Computed values

hydroxylated wurtzite ZnO(0001) surface with 5.6 OH per nm² in bridge sites, surface Zn atom (bonded to 3 O, and to O of the adsorbate; 1.2 Å below the adsorbate-free surface's top heavy atom) beside the adsorbed product of the step O-H* + Ti(OiPr)4 → O-Ti(OiPr)3* + iPrOH, surface concentration Γ = 0.92 nm⁻²
functional: r²SCAN on r²SCAN+rVV10 geometries
remark: the slab has an unscreened polarization field; the product may have lower forms
ground-state QTAIM charge of Zn: 1.30 e
Q_Bader of Zn (final state, incl. core-hole charge): 1.88 e

single Zn atom on freestanding monolayer 1H-MoS2 with a top-and-bottom S pair both substituted by O, as adsorbed
functional: r²SCAN+rVV10
Bader partial charge of zinc: 0.19 e
μ_Zn (Hirshfeld): 0.00 Bohr magnetons
net spin magnetization: 0.0 Bohr magnetons
d_min(Zn–O): 2.33 Å

Zn atom dissolved interstitially in amorphous SrTiO3, charge state +2, ground-state site in each structural model, averaged over models
functional: r2SCAN meta-GGA
remark: a learned potential made the glass
Bader partial charge of zinc: 1.27 e
net spin magnetization: 0.0 Bohr magnetons

Zn atom dissolved interstitially in amorphous Ga2O3, charge state +2, ground-state site in each structural model, averaged over models
functional: r2SCAN meta-GGA
remark: a learned potential made the glass
Bader partial charge of zinc: 1.33 e
net spin magnetization: 0.0 Bohr magnetons